Computed values

At the HSE06-D3(BJ)//r²SCAN+rVV10 with a CCSD(T) cluster correction level, the etch step (*O)Si(OH)3 + H2O(g) → *OH + Si(OH)4(g) (H2O breaking the last Si-O back bond; once the site has reacted with 2 H2O) on α-quartz SiO2(10-10) with 7.6 vicinal silanols per nm² (1.31 nm² cell) (remark: r2SCAN+rVV10 missed its lab check on barriers) shows an E$_{a}$ (from the adsorbed state) of 1.62 eV, a ΔE$_{TS}$ vs. isolated reactants of 0.88 eV, a reverse barrier from the adsorbed products of 1.04 eV and an effective activation energy E$_{a}$,eff (largest rise from any state to any subsequent state, desorption included) of 1.62 eV.

According to r²SCAN+rVV10, the etch step (*Ge)2(*GeH)GeF + F(g) → (*Ge)(*GeH)GeF2 + *Ge• (F• breaking the Ge-Ge back bond) on Ge(100)-(2×1) surface with every surface dimer terminated by one H per atom (surface unit cell of 1.28 nm²) (remark: this method missed its lab check on barriers; a barrierless path may exist; a lower path may exist; its electronic state is in doubt; semilocal DFT tends to lower or remove radicals' barriers; the etchant has already bound at the start; the saddle may be that of another motion) has a transition-state energy relative to the initial state of the path of 0.07 eV and a ΔE$_{TS}$ (relative to the separated reactants) of -2.89 eV.